crystal & system & functional & remark & result \\
\hline
amorphous HfO2 with 6.7 OH per nm² & reaction [C4H9S]* + HfI4 → I* + [C4H9S]HfI3 at a full inhibitor layer of butanethiol (bound by BuSH + OH* → C4H9S* + H2O; 3.3 per nm²), 1.19 nm² cell, gas at 10 Pa & transition-state theory on rev-vdW-DF2//r²SCAN+rVV10 & not checked against measurements; from a constrained structure, not a true saddle; in the adsorbed product the ligand only bridges to the surface; one patch of a glass that a learned potential made; with estimated vibrations & log₁₀ of the net reaction rate per surface site (s⁻¹) at 150 °C, side reactions ignored 2.2; log₁₀ of the net reaction rate per surface site (s⁻¹) at 250 °C, side reactions ignored 1.4; log₁₀ of the net reaction rate per surface site (s⁻¹) at 350 °C, side reactions ignored 0.8 \\
(101)-oriented α-cristobalite SiO$_2$ capped with 4.9 Cl atoms per nm² of surface & reaction Ru(tmm)(CO)3 → Ru(tmm)(CO)2* + CO (Ru(tmm)(CO)3 = tricarbonyl(trimethylenemethane)ruthenium), 1.63 nm² cell, gas at 10 Pa & transition-state theory on HSE06-D3(BJ)//r²SCAN+rVV10 & r2SCAN+rVV10 missed its lab check on sticking probabilities & log₁₀ of the net reaction rate per surface site (s⁻¹) at 150 °C, side reactions ignored -15.6; log₁₀ of the net reaction rate per surface site (s⁻¹) at 250 °C, side reactions ignored -12.4; log₁₀ of the net reaction rate per surface site (s⁻¹) at 350 °C, side reactions ignored -10.2; log₁₀ of the net reaction rate per surface site (s⁻¹) at 450 °C, side reactions ignored -8.6 \\